DFT results

We ran r2SCAN+rVV10 on a free-standing (001) film of 6 cation layers cut from anatase (I41/amd) TiO2 (2×2 cell, with 1 NH3 taken up on each face per 57 Å² cell) (remark: not checked against measurements) and found that its ⟨d_M–O⟩ for surface μ_3-O is 1.96 angstrom, its average q_Bader of surface O bound to 3 cations is -1.21 e, its ⟨d_M–OH⟩ for 1-coordinate surface OH is 1.75 angstrom and its mean QTAIM charge of surface OH with 1 nearest-neighbour cation is -0.46 e.

When an isolated Be⁰–As⁰ atom pair (lowest-energy state found, zero impact parameter, as a function of c.m. collision energy) is calculated with scalar-relativistic MP2 (remark: not checked against measurements), the turning-point distance for a collision energy of 1 eV is 1.608 angstrom, the turning-point distance for a collision energy of 3 eV is 1.487 angstrom, the turning-point distance for a collision energy of 10 eV is 1.260 angstrom, the turning-point distance for a collision energy of 30 eV is 0.990 angstrom, the turning-point distance for a collision energy of 100 eV is 0.707 angstrom and the turning-point distance for a collision energy of 300 eV is 0.506 angstrom.

We ran PBEsol on Au on Ti's site in rock-salt TiN (Fm-3m) (remark: not checked against measurements) and found that its P_min, lowest principal value of the elastic dipole tensor P_ij (P > 0 for expansion) is 13.9 eV, its median of the three elastic dipole tensor eigenvalues (positive when the crystal tends to expand) is 13.9 eV and its largest principal value of the elastic dipole tensor (positive for lattice expansion) is 14.8 eV.

We ran ωB97X-D3(BJ) on gaseous TeCl(OMe) (name: chloro(methoxo)tellurium) and found that its zero-point energy E_ZP is 1.175 eV, its min. harmonic vib. freq. is 88 1/cm and its highest harmonic vibrational frequency is 3145 1/cm.

When Ti-alloyed polar Pca2₁ Hf₀.₅Zr₀.₅O₂ with Ti on 6.25% of cation sites ((111) film, -2% biaxial strain, Hf₁₅Zr₁₅Ti₂O₆₄ SQS cell, single domain, axis 1 = long axis, axis 3 ∥ P (fluorite reference)) is calculated with r2SCAN+rVV10 (remark: not checked against measurements), the piezoelectric coefficient e33 is -1.98 C m⁻², the piezoelectric coefficient e31 is -1.50 C m⁻², the piezoelectric coefficient e32 is -1.92 C m⁻², the piezoelectric coefficient e15 is -0.24 C m⁻² and the piezoelectric coefficient e24 is 0.78 C m⁻².

When the dissociation step cyclo[CH(SiI₃)CHCHCHCH]_ads → Cp_ads + SiI₃_ads on a δ-Ni₂Si(100) slab terminated by Ni (bulk cell axes b < a < c) is calculated with rev-vdW-DF2, the Si–C distance in the transition state, breaking bond is 2.56 angstrom, the absolute value of the transition-state imaginary frequency, frozen slab is 73 1/cm, the net atomic Bader charges summed over the adsorbate in the transition state is -0.45 e and the zero-point energy correction to the forward activation energy is -0.05 eV.

We ran DD-PBE0 + transition-state theory with r2SCAN prefactors on interstitial H in amorphous In-Zn oxide (In:Zn = 1:3) (remark: a learned potential made the glass; the activation energy is too high, to judge by measurements) and found that its sample-to-sample standard deviation of the diffusion activation energy, charge +1, 100–400 °C is 0.20 eV.

When a surface Cu atom (bonded to 9 Cu, and to Si of the adsorbate; 0.1 Å above the adsorbate-free surface's top heavy atom) beside reacted Si2Cl6 (split into Cl5Si2 (on Cu) and Cl (on Cu)) on Cu(111) (clean surface) (adsorbate coverage of 1.14 per nm²) is calculated with r2SCAN on r2SCAN+rVV10 geometries (remark: other products may be lower), the initial-state Bader charge of Cu (no core hole) is 0.07 e and the atoms-in-molecules (AIM) charge on Cu with the core vacancy present and its charge counted is 0.57 e.